Calculated properties

Compound & Symmetry & Case & Theory & Remark & Result \\
\hline
L12 MnPd$_3$ & No. 221 & (111) surface plane, d$_{slab}$ = 4.4 Å & r²SCAN & - & work function 4.9 eV \\
monoclinic PdSn$_4$ & No. 12 & - & r²SCAN & - & density of states within about 0.4 eV of the Fermi level 0.430 states/eV per atom \\
hexagonal W$_3$Cr$_2$N$_5$ & No. 187 & neutral point defect V$_{\mathrm{W}}$ (site 1 of 2), cell size N$_{atoms}$ = 40 & rMS-RPBEl & - & density of states within about 0.4 eV of the Fermi level 0.632 states/eV per atom \\
monoclinic Nb$_6$Co$_2$BiSb & No. 6 & - & LDA & - & density of states within about 0.4 eV of the Fermi level 0.831 states/eV per atom \\
HgAl2Te2Se2 & P1 & - & HSE06 & - & energy of formation -0.7 eV per atom \\
Ga7AlP2As6 & R3m & Ge substituting for Ga (site 6 of 7), 1 in 21 & SevenNet-0+D3(BJ) (machine-learned potential) & - & substitution energy 0.7 eV \\
LiScNiSi & F-43m & neutral Ni vacancy, 32-atom cell, from the pure elements & HSE06 & doubtful: it includes the strain energy of another functional's geometry & defect formation energy 2.1 eV \\
cubic MoMnFeGa & No. 216 & point defect Ge$_{\mathrm{Ga}}$, substituted fraction x = 1/8 & PBEsol & - & substitution energy 0.1 eV \\
tetragonal Mg$_2$Rh$_5$AlB$_2$ & No. 127 & point defect C$_{\mathrm{B}}$, substituted fraction x = 1/8 & PBEsol & - & substitution energy 1.8 eV \\
Zr3AlS & Cmcm & Hf substituting for Zr (15-fold site), 1 in 18 & r²SCAN+SOC & - & density of states within about 0.4 eV of the Fermi level 0.631 states/eV per atom \\
cubic ordered Rb$_{0.5}$K$_{0.5}$Cl & No. 225 & (110) surface plane, d$_{slab}$ = 5.4 Å & HSE06 & - & ionization potential 6.4 eV \\
tetragonal Hf$_2$FeIn & No. 123 & - & PBEsol & - & lowest optical phonon at the zone centre (negative if imaginary) 56.97 cm⁻¹ \\